Calculated properties

Compound & Space group & System & Method & Remark & Result \\
\hline
Cu2 Mn3 O5 & R-3m, No. 166 & - & LDA & - & density of states within about 0.2 eV of the Fermi energy 0.453 states/eV per atom; degree of spin polarisation around EF 77.57 %; largest on-site spin moment 4.100 Bohr magnetons \\
Cd3 Pt3 Sn2 & Pmm2, No. 25 & +3% biaxial strain in the (001) plane & revPBE & doubtful & density of states within about 0.2 eV of the Fermi energy 0.367 states/eV per atom \\
Br1 P1 Rb4 & P-6m2, No. 187 & - & PBE+D3(BJ) & doubtful & density of states within about 0.2 eV of the Fermi energy 0.054 states/eV per atom \\
Au1 Cl2 Na1 & Amm2, No. 38 & at 2 GPa & LDA & - & density of states within about 0.2 eV of the Fermi energy 0.092 states/eV per atom \\